DFT results

formula & space group & theory & result \\
\hline
Ba2Mo3O10 & C2/m & r2SCAN+rVV10 & E$_{form}$ -2.60 eV/atom \\
triclinic HfTi$_{3}$O$_{8}$ & P$\bar{1}$, triclinic & r²SCAN & bulk modulus B 147 GPa \\
Na6CdI8 & Fm-3m & HSE06 & ω$_{max}$(Γ) in HSE06 without LO-TO splitting 170 cm⁻¹; IR intensity of the strongest mode (HSE06) 1233 km/mol per formula unit; ΣI_IR/V (all modes, HSE06) 2.86 km/mol per Å³; HSE06 intensity of the strongest IR band as a share of the total IR intensity 80 %; wavenumber of the most intense infrared band calculated with HSE06 110 cm⁻¹ \\
RuAsP & P2/m & r2SCAN+rVV10 & lattice thermal conductivity along the a axis at 300 K from the Boltzmann transport equation with r2SCAN 29.23 W/(m K); lattice thermal conductivity along the b axis at 300 K (BTE, r2SCAN) 31.15 W/(m K); c-axis lattice thermal conductivity at 300 K from the Boltzmann transport equation with r2SCAN 29.77 W/(m K); mean free path above which phonons carry half of the heat at 300 K (Boltzmann transport, r²SCAN) 74.5 nm; directionally averaged lattice thermal conductivity κ$_{l}$ at 300 K for a monoisotopic composition (Peierls–Boltzmann equation, r2SCAN) 31.77 W/(m K); fractional four-phonon contribution to the inverse lifetime of heat-carrying phonons at 300 K from Boltzmann transport theory at the r2SCAN level 3.0 % \\